Within PET-OMAD-S (machine-learned potential), CaMg₁₄Ta [P-6m2] is found to have a formation energy per atom of 0.12 eV per atom.

InAlPAs [P3m1] was studied in PBE, where its formation energy per atom equals -0.37 eV per atom.

CuAuSn₆Bi₂ [C2] was studied in PBEsol, where its formation energy per atom equals -0.03 eV per atom.

Within MACE-MPA-0 (machine-learned potential), a two-dimensional (2D) nanosheet of MoZrTiS₆ is found to have a formation energy per atom of -1.11 eV per atom.